harmonic transition-state theory on optB88-vdW//rev-vdW-DF2 run on reaction Ru(CH2CHCH2)2(cod)* → Ru(CH2CHCH2)(CH2CHCH)(cod)* + H* on Ru(0001) precovered with 7.5 NH per nm², 1.59 nm² cell, cod: 1,5-cyclooctadiene (remark: the same calculation in rev-vdW-DF2 missed its lab check on clean surfaces' barriers; the layer has a lower arrangement that the search missed; any barrier to entering the layer is left out; may be too fast, as any rise to the separated fragments isn't counted) finished: log10 γ (reaction probability per gas-phase collision with the surface, no blocking by the layer, 300 °C) = 0.0
harmonic transition-state theory on r²SCAN+rVV10//rev-vdW-DF2 run on elementary step HI_ad → H_ad + I_ad on the Ir(111) surface in the presence of 2.9 coadsorbed PF3 per nm², 1.03 nm² cell (remark: the same calculation in rev-vdW-DF2 missed its lab check on clean surfaces' barriers; any barrier to entering the layer is left out; the saddle is mainly another motion than the bond's breaking) finished: log10 γ (reaction probability per gas-phase collision with the surface, no blocking by the layer, 300 °C) = 0.0